Computed values

Within HSE06 ΔSCF on r2SCAN+rVV10 geometries, a surface Hf atom (bonded to 6 O, and to N of the adsorbate; 1.1 Å below the adsorbate-free surface's top heavy atom; one of 2 alike) beside the adsorbed product of the step Hf(NMe2)3* → Hf(NMe2)2* + NMe2* (earlier: Hf(NMe2)4 dissociates at its bond to NMe2) on bare monoclinic HfO2(-111) (coverage 0.76 per nm²) (remark: its lab check passed, but had no case like this; the product may have lower forms; less sure for a transition metal in a compound) is found to have a XPS chemical shift of Hf 4f7/2 from the substrate component of -0.29 eV. the reaction Mo((CH3)3CN)2(HN(CH3)2)(NH)* → Mo((CH3)3CN)2(NH)* + HN(CH3)2* on Mo/N-terminated β-Mo2N(001) was studied in rev-vdW-DF2 (remark: this method puts whole depositions too far uphill), where its reaction energy with each species adsorbed separately equals -0.81 eV. The reaction Co(Me2amd)* + Cl* → CoCl(Me2amd)(g) (Me2amd = N,N'-dimethylacetamidinate) at the added Co atom (originally bonded to 4 Cl) on CoCl₂(101̄4) surface with one added formula unit of CoCl₂ (surface unit cell of 1.49 nm²) was studied in HSE06-D3(BJ)//r2SCAN+rVV10 (remark: not checked against measurements; another spin state is close in energy), where its energy to desorb the etch product equals 1.84 eV. Within r2SCAN+rVV10, polar orthorhombic Hf₀.₅Zr₀.₅O₂ (space group Pca2_1) with 6.25% of the cations replaced by Sc and 3.12% of the anions replaced by H (no applied stress, one quasirandom Hf₁₅Zr₁₅Sc₂O₆₂H₂ supercell, single-domain homogeneous reversal, Pbcm-mediated, O crossing from one side of the cation planes to the other) (remark: this method missed its lab check; real films switch at far lower fields) is found to have an Ec,int from the path's maximum slope, forward direction of 15.0 MV/cm and a backward intrinsic coercive field (maximum-slope estimate from the switching path) of 14.8 MV/cm. In on Sn's site next to N on O's site in rutile SnO2 in P42/mnm (in its lowest form at each charge) was studied in DD-r2SCAN (remark: the supercell may bias an open shell's anisotropy; not checked against measurements), where its sensitivity of the defect formation energy to biaxial tensile strain in the (001) plane, charge state +3, electron chemical potential at the VBM equals -159 meV/%, its rate of change of the formation energy with uniaxial-stress tensile strain along [100], q = +3, Fermi energy at the valence band edge, lowest value over orientations equals -57 meV/% and its formation energy change per unit tensile strain under [100] uniaxial stress, highest value over orientations, q = +3, EF at the valence band maximum equals -6 meV/%. Within r2SCAN-D4/SMD//B3LYP-D4, the aqueous cleavage of the Si-F bond of Si(OH)3-F by OH⁻ (1 further explicit water, etchant at 1 mol/L, associative path) (remark: this method missed its lab check; the change with temperature is unreliable; with so few waters the barrier may be far off) is found to have a lg(k/s⁻¹) per bond from Eyring theory at 80 °C and c(etchant) = 1 mol/L of 6.2. The reaction AlMe2* → AlMe* + Me* (further dissociation; following AlMe3 → AlMe2* + Me*; the grafted Al is bonded to three Cu of the surface) on Cu(111) surface, no adsorbates or surface termination groups (surface cell area 0.88 nm²) was studied in transition-state theory on RPBE//r2SCAN+rVV10 (remark: not checked against measurements), where its log₁₀ of the first-order rate constant for barrier crossing at 100 °C, in s⁻¹ equals 1.3, its log₁₀ of the first-order rate constant for barrier crossing at 200 °C, in s⁻¹ equals 3.5, its log₁₀ of the first-order rate constant for barrier crossing at 300 °C, in s⁻¹ equals 5.0 and its log₁₀ of the first-order rate constant for barrier crossing at 400 °C, in s⁻¹ equals 6.0. Within ωB97M-V/C-PCM//B3LYP-D4, H₃O⁺-assisted hydrolysis of Si(OSiH₃)(OH)₂–OSiH₃ (a cluster mimicking SiO₂) at the Si–O bond in water (+1 explicit H2O, [etchant] = 1 M, associative route) (remark: this method missed its lab check; in ωB97M-V/SMD it lies below a neighboring minimum, so is no barrier from that side; with so few waters the separated reactants lie too high, so the etchant seems too reactive) is found to have a Gibbs free energy of the first transition state (Si-O bond formation and H transfer) relative to the separated reactants at 25 °C of 71.8 kJ mol⁻¹. a Ge vacancy with added H near the interface of pseudomorphic Si0.5Ge0.5 on Si(001) (within Si₀.₅Ge₀.₅, 3.5 Å from interface no. 1) was studied in TASK (remark: one site in one model; one charge is only metastable; the same calculation in HSE06 missed its lab check), where its thermodynamic charge-state transition energy (+1/0) from the valence band top of Si₀.₅Ge₀.₅ equals -0.31 eV. The Cu-O pair (Cu on Ir's site and O off-centre on a vacant Ir site) in Ir in Fm-3m (108-site supercell) was studied in RPBE on rescaled r2SCAN geometries (remark: the same calculation in r2SCAN missed its lab check on indium's pairs in Cu and Ag; may include binding to the vacancy beside O), where its binding energy Eb in the most energetically favorable arrangement identified (positive values indicate attraction) equals 0.200 eV. The etch step SOCl2(g) → Cl (on 2 Zn) + SOCl (on 1 O and 1 Zn), with the surface's Zn-O formed, and Zn-O parted (SOCl2 breaking its S-Cl bond) on bare wurtzite ZnO(10-10) (1.34 nm² cell) was studied in r2SCAN+rVV10 (remark: a lower product lies off this path), where its ZPE correction to the reaction energy (separated reactants → product) equals 0.03 eV. Within PBEsol ΔSCF on r2SCAN+rVV10 geometries, a surface Si atom (bonded to 3 N, and to Cl of the adsorbate; 0.3 Å below the adsorbate-free surface's top heavy atom; one of 2 alike) beside intact adsorbed SiHCl3 on clean (0001) surface of β-Si₃N₄ (adsorbate coverage of 0.67 per nm²) (remark: its lab check passed, but had no case like this; the surface is metastable, as it has a lower form; at best metastable, as a reacted form is lower) is found to have a Si 2p3/2 binding energy (referenced to the vacuum level of the adsorbate-free surface, calibrated to one measured line) of 106.97 eV and a XPS chemical shift of Si 2p3/2 from the substrate component of 0.24 eV. Within HSE06, Hf on La's site next to Y on La's site in hexagonal La2O3 in P-3m1 (charge 0, spin 1/2, about C1 symmetry, nucleus: O with 1 Y at 2.23 Å and 3 La at 2.34 to 2.59 Å, part of the defect, 4.9 Å from the atom with the most spin) is found to have an a_iso(¹⁷O) of -2.12 MHz, a ¹⁷O anisotropic HFCC A_aniso (A∥ = A_iso + 2A_aniso) of -0.16 MHz and a site spin magnetisation (Voronoi-cell integration) of 0.003 electrons. Within optB86b-vdW on r2SCAN geometries, Sb at the B position in TaB₂ in P6/mmm (remark: not checked against measurements) is found to have a Sb impurity formation energy, referenced to bulk Sb and bulk B of 10.29 eV. Within HSE06, the complex formed by Mg at the Sc position and the Sc vacancy in bixbyite Sc₂O₃ (at the energy minimum of the migration path) (remark: the pair may not be bound; a rival form or path lies close; not checked against measurements) is found to have a lowest principal value of the defect elastic dipole, q = -4, Fermi energy at the valence-band maximum (expansion positive) of 10.7 eV, a middle of the three eigenvalues of the elastic dipole P, charge state q = -4, Fermi level pinned at the VBM, P > 0 for expansion of 11.7 eV and a largest elastic dipole eigenvalue at charge -4, Fermi energy at the valence-band maximum (positive if the lattice expands) of 19.1 eV. Within DD-r2SCAN, the complex formed by Cd at the Ga position and S at the N position in wurtzite GaN in P6₃mc (global-minimum configuration found for each charge state) (remark: not checked against measurements) is found to have a lowest principal value of the defect elastic dipole, q = +1, Fermi energy at the valence-band maximum (expansion positive) of 23.4 eV, a middle of the three eigenvalues of the elastic dipole P, charge state q = +1, Fermi level pinned at the VBM, P > 0 for expansion of 26.6 eV and a largest elastic dipole eigenvalue at charge +1, Fermi energy at the valence-band maximum (positive if the lattice expands) of 29.3 eV. gaseous BOBr (name: bromooxoboron) was studied in binary-encounter-Bethe (BEB) theory on G0W0 levels//ωB97X-D3(BJ) (remark: not checked against measurements), where its total ionization cross section at an incident electron energy of 15 eV equals 0.528 Å², its total ionization cross section at an incident electron energy of 20 eV equals 2.06 Å², its total ionization cross section at an incident electron energy of 30 eV equals 4.23 Å², its total ionization cross section at an incident electron energy of 50 eV equals 6.13 Å², its total ionization cross section at an incident electron energy of 70 eV equals 6.59 Å² and its total ionization cross section at an incident electron energy of 100 eV equals 6.48 Å². C on Si's site next to vanadium (V, which isn't a vacancy) on Si's site in 4H-SiC in P63mc (4H polytype, charge -1, spin 1, on the quasi-cubic site of Si and the quasi-cubic site of Si, about C1 symmetry, nucleus: V with 4 C at 2.01 to 2.05 Å, part of the defect and with the most spin) was studied in HSE06 (remark: transition-metal guests' couplings missed their lab check; the orbital term is left out, and may be large), where its Fermi contact contribution to the ⁵¹V hyperfine coupling equals -66.6 MHz and its ⁵¹V anisotropic hyperfine coupling constant b (A∥ = A_iso + 2b) equals 7.54 MHz. a bilayer of SnSSe (S-Sn-Se from the bottom) on PtSe₂ in AbC AcB stacking (atomic planes listed from the bottom, A/B/C for anions, layers strained to share one in-plane unit cell) was studied in HSE06 on r2SCAN+rVV10 geometries (remark: not checked against measurements), where its calculated VBM–CBM gap equals 0.86 eV. Within HSE06 (relaxed in HSE06), H at an interstitial site in amorphous In-Sn oxide (In:Sn = 5:1 at. ratio) (remark: a learned potential made the glass; not checked against measurements; the RPA puts such levels lower in energy) is found to have a standard deviation across defect sites of the +1/-1 thermodynamic transition level (non-hydride configurations excluded at charge -1) of 0.23 eV. Mn on the Co site at the CSL interface between Si-terminated CoSi₂(111) and Si-terminated 3C-SiC(111) (Γ = 1/1.10 atoms/nm², 9:13 interface supercell, twisted by 13.9°, SiC lattice strained 1.5% and 1.5%) was studied in r2SCAN (remark: not checked against measurements; an idealized interface, with no sites tried inside the SiC), where its E_seg,min (from a substitutional site in bulk CoSi₂, negative if bound) equals -0.50 eV. Within LAK on r2SCAN geometries, a Ga atom (bonded to 4 O; 3.13 Å from the defect) at an O vacancy holding one H (charge -1; as H on metal; the missing O was bonded to 1 In, 1 Ga and 1 Zn; nearest metals In at 1.7 Å, Ga at 1.8 Å, Ga at 2.7 Å, Ga at 3.1 Å and In at 3.7 Å) in a-In–Ga–Zn–O with cation ratio In:Ga:Zn = 3:2:1 (remark: such values missed their lab check; a learned potential made the glass; metals trap two of the electrons, and in HSE06 such forms are almost never as stable as charge +1; includes a lasting rearrangement of the glass) is found to have a C_Q (e²qQ/h) of ⁷¹Ga of 19.0 MHz. Within HSE06, the complex formed by C at the O position and Ca at the Zr position in monoclinic ZrO₂ in P2₁/c (charge -1, spin 1/2, on the O site with 3 Zr at a mean 2.09 Å, about C1 symmetry, nucleus: Zr with 6 O at 2.05 to 2.31 Å and 1 C at 2.25 Å, 2.25 Å from the atom with the most spin) (remark: the isotropic part lacks core polarization) is found to have an axial hyperfine parameter b of ⁹¹Zr (defined by A∥ = a + 2b) of -1.62 MHz. Within RPBE on r2SCAN+rVV10 geometries, a short-circuited W(110)/Hf₀.₅Zr₀.₅O₂(001)/W(110) capacitor with a polar Pca2_1 film (8 cation planes thick, ordered alloy, bcc W strained to fit the film, abrupt single-domain model, polarization counted from cubic fluorite, with Hf in place of all the outermost cations at its top interface, polarized toward the top interface) (remark: not checked against measurements) is found to have a shift in the top-electrode electron injection barrier, referenced to the stoichiometric interface of -0.06 eV. Zr(NEtMe)4 adsorbed on bare C54-TiSi2(001) (0.64 intact molecules per nm²) was studied in r2SCAN+rVV10 (remark: the thin slab distorts; the surface is metastable, as it has a lower form), where its net atoms-in-molecules (Bader) charge on the adsorbate equals -0.30 e and its Δφ upon adsorption equals -0.85 eV. the cleavage of CH₃CH(CH₃)NCHCH₃* into CH₃CH(CH₃)NCCH₃* and H* on the Al/Cu-terminated (101) surface of θ-phase CuAl₂ was studied in harmonic transition-state theory on RPBE//rev-vdW-DF2, where its log10(k1/s⁻¹), forward step, T = 200 °C equals 6.4, its log10(k1/s⁻¹), forward step, T = 300 °C equals 7.6, its log10(k1/s⁻¹), forward step, T = 400 °C equals 8.5, its log10 of the backward rate constant in site⁻¹ s⁻¹ at 300 °C and unit coverages equals 6.2 and its log10 of the reactive uptake coefficient per gas-surface collision at T = 300 °C equals -11.4. Interstitial H (charge +1; 1.5 Å into the amorphous SiO2 from the Si/SiO2 interface at the channel's lower face; nearest its centre are H at 0.0 Å, O at 1.0 Å and O at 2.0 Å) in a stack of Si(110)/SiO₂/HfO₂ stack was studied in PBEsol on HSE06 geometries (remark: atoms' shifts narrowly missed their lab check; one small model of the interface), where its defect-induced Si 2p core-level binding-energy shift without final-state effects, for an individual atom 2.9 Å from the defect centre equals 0.42 eV, its defect-induced initial-state Si 2p binding-energy shift averaged over 2 atoms 3.2 Å from the defect center equals 0.41 eV, its initial-state O 1s core-level shift (CLS) in binding energy due to the defect for a single atom at 3.2 Å from its centre (lower in value of 2 inequivalent sites there) equals 0.25 eV, its initial-state O 1s BE shift due to the defect for the atom with the higher of 2 distinct values 3.2 Å from its center equals 0.63 eV, its defect-induced O 1s core-level binding-energy shift without final-state effects, for an individual atom 3.4 Å from the defect centre equals 0.72 eV and its defect-induced O 1s core-level binding-energy shift without final-state effects, for an individual atom 3.7 Å from the defect centre equals 0.35 eV. Ir at the Zn position in sphalerite (ZnS) was studied in r2SCAN with HSE06 band edges, where its ZPL of the conduction-band-to-defect transition (initial charge state +1) equals 2.30 eV, its Franck–Condon relaxation energy on electron trapping by the +1 charge state equals 0.30 eV, its avg. phonon energy (e⁻ capture at q = +1) equals 32 meV, its lower bound on the HR factor for electron capture at charge +1 equals 9.2, its classical electron capture barrier ΔEb (initial charge +1) equals 3.36 eV and its photoluminescence linewidth at 300 K for recombination of a conduction-band electron with the defect in charge state +1 equals 0.31 eV. An In atom (bonded to 5 O; 3.08 Å from the defect) at interstitial H (charge +1; as a hydroxyl; nearest metals In at 2.6 Å, In at 2.8 Å, In at 2.9 Å, In at 2.9 Å and In at 3.1 Å) in indium zinc oxide (amorphous, 5 In per 1 Zn) was studied in r2SCAN (remark: not checked against measurements; a learned potential made the glass; without the cell's charged background, about 0.2 eV higher per unit of positive charge; with the core hole its sign may differ), where its initial-state ΔBE(In 1s) vs. the In mean in the defect-free film equals -0.08 eV and its defect-induced initial-state shift in the In 1s binding energy of the same atom equals 0.14 eV. Au at the Dy position in cubic Dy₂O₃ (24d site, 6 oxygen neighbours, average distance 2.28 Å, growth conditions that minimize the formation energy, with gold at 0 eV and dysprosium at -7.83 eV relative to the pure elements) was studied in r2SCAN with HSE06 band edges + a polaron self-interaction correction (remark: the guest's 4f shell is frozen; not checked against measurements), where its formation energy at the VBM for charge state +1 equals 0.97 eV. the reaction cyclo[C(CHCH2)CHCHCHCH]* → cyclo[C(CCH2)CHCHCHCH]* + H* on Ni-terminated δ-Ni2Si(100) (axes b < a < c) precovered with 15.3 Si per nm² (1.05 nm² surface supercell) was studied in optB88-vdW//rev-vdW-DF2 (remark: the same calculation in rev-vdW-DF2 missed its lab check on clean surfaces' barriers; the barrier may be too high, as the path starts above the reactants' lowest state), where its reaction barrier measured from the adsorbed reactant equals 1.71 eV and its ΔETS relative to the clean surface (gas-phase reference for both) equals 1.47 eV. Within r2SCAN+rVV10, the band of the bend of OH bonded to Si (mixed with the Si-O stretch of OH bonded to Si; motion of the slab's own bonds; the lower in wavenumber of 2 such; one mode per cell) at the reacting site before the step O-SiMe3* + SiCl4 → O-SiCl3* + SiMe3Cl (earlier: SiMe3(NMe2) binds at O-H and loses NMe2 as HNMe2) on α-cristobalite SiO2(101) with 4.9 single silanols per nm² (1.6 nm² cell) is found to have a share of the assigned vibration in the band of 39 %.